{"compound": "clean Cu(111)", "system": "bis(N,N'-diisopropylacetamidinato)cobalt adsorbed, 1.48 nm² periodic slab model", "method": "transition-state theory on r2SCAN+rVV10", "remark": "a lower, reacted state exists; the adsorbed molecule has a nearly broken bond", "molecular desorption activation energy from the local Arrhenius slope at 250 °C [eV]": 2.02, "log10(A_des / s⁻¹) for molecular desorption at 250 °C": 23.2, "base-10 logarithm of the rate constant for desorption of the intact molecule in s⁻¹ at 150 °C": -0.9, "base-10 logarithm of the rate constant for desorption of the intact molecule in s⁻¹ at 250 °C": 3.7, "base-10 logarithm of the rate constant for desorption of the intact molecule in s⁻¹ at 350 °C": 6.8, "base-10 logarithm of the rate constant for desorption of the intact molecule in s⁻¹ at 450 °C": 9.0}
{"compound": "clean W(110)", "system": "reaction HfCpCl3 → Hf(C5H5)Cl2* + Cl* (HfCpCl3 = trichloro(cyclopentadienyl)hafnium) at a full inhibitor layer of aniline (bound by aniline → C6H6N* + ½ H2; 2.7 per nm²), 1.48 nm² periodic slab, gas held at 10 Pa", "method": "transition-state theory on optB88-vdW//r2SCAN+rVV10", "remark": "not checked against measurements; from a constrained structure, not a true saddle; the top may be a constrained point on the way into the layer; with estimated vibrations", "Arrhenius activation energy E_a with the adsorbed state as initial state, T = 250 °C [eV]": 0.18, "base-10 logarithm of the unimolecular rate constant from the adsorbed state in s⁻¹ at 250 °C": 10.5, "log10 of the backward rate constant (s⁻¹) at 250 °C": 12.5, "log10 of the forward rate per site in s⁻¹ at 250 °C, ignoring the reverse reaction": 3.7}
{"compound": "amorphous MoO3 with 4.1 OH per nm² (a model of molybdenum's native oxide)", "system": "reaction [C5H5N]* + Ru(tmm)(CO)3 → [C5H5N]Ru(tmm)(CO)2* + CO (Ru(tmm)(CO)3 = tricarbonyl(trimethylenemethane)ruthenium) at a full inhibitor layer of pyridine (bound by pyridine → C5H4N* + H*; 2.0 per nm²), less one molecule per cell,, 1.46 nm² cell", "method": "r2SCAN+rVV10", "remark": "not checked against measurements; a structure isn't fully relaxed; from a constrained structure, not a true saddle; one patch of a glass that a learned potential made", "E_TS relative to the separated reactants [eV]": 1.74, "activation energy from the adsorbed state [eV]": 2.54}
{"compound": "aminated monoclinic HfO2(001) surface with 3.8 NH2 and 3.8 OH groups per nm² (all in bridging sites)", "system": "reaction [C6H6N]* + MoO2Cl2 → Cl* + [C6H6N]MoO2Cl at a full inhibitor layer of aniline (bound by aniline + NH2* → C6H6N* + NH3; 3.8 per nm²), less one molecule per cell,, 1.06 nm² periodic slab model", "method": "HSE06-D3(BJ)//r2SCAN+rVV10", "remark": "not checked against measurements; the slab has a lower form", "E(separated products) − E(separated reactants) [eV]": 0.58}
{"compound": "bare TiN(100)", "system": "reaction Ru(cymene)(chd) → Ru(chd)* + cymene* (Ru(cymene)(chd) = (1,3-cyclohexadiene)(p-cymene)ruthenium) at a full inhibitor layer of acetylacetone (enol) (bound by Hacac → C5H7O2* + ½ H2; 3.4 per nm²), 1.78 nm² cell", "method": "optB88-vdW//r2SCAN+rVV10", "remark": "not checked against measurements; a structure isn't fully relaxed; a surface atom is drawn up, over an unknown barrier; the top may be a constrained point on the way into the layer", "E_TS relative to the separated reactants [eV]": 6.55, "ΔE‡ shift of the TS level by the inhibitor (inhibited − uninhibited, best site on each) [eV]": 6.92}
{"compound": "clean Pt(111)", "system": "reaction Ru(tmm)(CO)3 → Ru(tmm)(CO)2* + CO* (Ru(tmm)(CO)3 = tricarbonyl(trimethylenemethane)ruthenium) at a full inhibitor layer of butylphosphonic acid (bound by BuPO3H2 → PC4H10O3* + ½ H2; 4.8 per nm²), less one molecule per cell,, 1.67 nm² periodic slab model", "method": "rev-vdW-DF2//r2SCAN+rVV10", "remark": "not checked against measurements; the reference layer relaxed to a lower form", "ΔE_rxn (separated reactants → adsorbed products) [eV]": -0.61}
{"compound": "clean Ru(0001)", "system": "tetrakis(dimethylamido)hafnium adsorbed on a full inhibitor layer of benzenethiol (bound by PhSH → C6H5S* + ½ H2; 1.9 per nm²), 1.57 nm² periodic slab model", "method": "transition-state theory on r2SCAN+rVV10", "remark": "not checked against measurements; with estimated vibrations", "molecular desorption activation energy from the local Arrhenius slope at 250 °C [eV]": 0.79, "log10(A_des / s⁻¹) for molecular desorption at 250 °C": 19.1, "base-10 logarithm of the rate constant for desorption of the intact molecule in s⁻¹ at 150 °C": 9.7, "base-10 logarithm of the rate constant for desorption of the intact molecule in s⁻¹ at 250 °C": 11.5, "base-10 logarithm of the rate constant for desorption of the intact molecule in s⁻¹ at 350 °C": 12.7}
{"compound": "disordered RuO2 layer on Ru(0001), with 3.8 OH per nm² (a model of ruthenium's native oxide)", "system": "reaction MoCl5 → MoCl4* + Cl* at a full inhibitor layer of butanethiol (bound by BuSH + OH* → C4H9S* + H2O; 3.8 per nm²), less one molecule per cell,, 1.57 nm² cell, gas at 10 Pa", "method": "transition-state theory on optB88-vdW//r2SCAN+rVV10", "remark": "not checked against measurements; from a constrained structure, not a true saddle; its electronic state is in doubt; one patch of a glass that a learned potential made; the adsorbed precursor is ionized, so this holds only at about one per cell; the product can fall back, so it assumes a further step that takes 1 s; the reference layer relaxed to a lower form; the top may be a constrained point on the way into the layer; with estimated vibrations", "log₁₀ of the net reaction rate per surface site (s⁻¹) at 250 °C, side reactions ignored": -3.0, "log₁₀ of the net reaction rate per surface site (s⁻¹) at 400 °C, side reactions ignored": -5.6, "log₁₀ of the net reaction rate per surface site (s⁻¹) at 550 °C, side reactions ignored": -7.2}
{"compound": "amorphous SiO2 surface bearing 4.1 OH groups per nm²", "system": "reaction C4H7O2* + H2O → nPrCOOH + OH* at a full inhibitor layer of butanoic acid (bound by nPrCOOH + OH* → C4H7O2* + H2O; 3.4 per nm²), 1.45 nm² periodic slab model", "method": "rev-vdW-DF2//r2SCAN+rVV10", "remark": "r2SCAN+rVV10 missed its lab check on layers' densities and losses; one patch of a glass that a learned potential made; the slab has a lower form", "ΔE_rxn (separated reactants → adsorbed products) [eV]": -0.77, "E(separated products) − E(separated reactants) [eV]": 0.31, "annealed-surface reaction energy, separated reactants to separated products [eV]": 0.13, "energy cost of desorbing the volatile by-product [eV]": 1.08}
{"compound": "clean Co(0001)", "system": "reaction [C4H10O3P]* + HfCl4 → Cl* + [C4H10O3P]HfCl3* at a full inhibitor layer of butylphosphonic acid (bound by BuPO3H2 → PC4H10O3* + ½ H2; 5.4 per nm²), less one molecule per cell,, 1.47 nm² periodic slab, gas held at 10 Pa", "method": "transition-state theory on r2SCAN+rVV10", "remark": "not checked against measurements; from a constrained structure, not a true saddle; the product can fall back, so it assumes a further step that takes 1 s; the top may be a constrained point on the way into the layer; with estimated vibrations", "log₁₀ of the net reaction rate per surface site (s⁻¹) at 150 °C, side reactions ignored": -2.6, "log₁₀ of the net reaction rate per surface site (s⁻¹) at 250 °C, side reactions ignored": -2.2, "log₁₀ of the net reaction rate per surface site (s⁻¹) at 350 °C, side reactions ignored": -2.5}
{"compound": "clean Rh(111)", "system": "reaction Hf(NMe2)4 → C8H23HfN4* + H* (by C-H scission; Hf(NMe2)4 = tetrakis(dimethylamido)hafnium), 0.99 nm² periodic slab model", "method": "optB88-vdW//r2SCAN+rVV10", "remark": "not checked against measurements; its electronic state is in doubt; r2SCAN+rVV10's magnetism here may be an artefact", "ΔE_rxn (separated reactants → adsorbed products) [eV]": -3.56}
{"compound": "β-Si3N4(0001) with 6.0 OH and 6.0 NH per nm², carrying the product of O-H* + Ru(PhEt)(Et-chd) → O-Ru(PhEt)(Et-chd·H)*", "system": "reaction Ru(PhEt)(Et-chd·H)* + H2 → RuH(PhEt)(Et-chd·H)* + H* (with that H on an atom that held the fragment), 1.50 nm² periodic slab model", "method": "r2SCAN+rVV10", "remark": "a product has no bond to the surface, and might desorb; other bonds change too; the slab has a lower form", "H-O distance of the bond formed in the reaction, in the product geometry [angstrom]": 0.99, "Ru-H distance of the bond formed in the reaction, in the product geometry [angstrom]": 1.59}